First-principles data

## PdCuAsO (P4/nmm), at 300 K
r²SCAN results
cubic anharmonic force as a percentage of the harmonic force at classical thermal displacements: 24
Γ_4ph as a percentage of Γ_total for heat-carrying phonons: 17
coherences' conductivity κC as a percentage of total lattice thermal conductivity: 5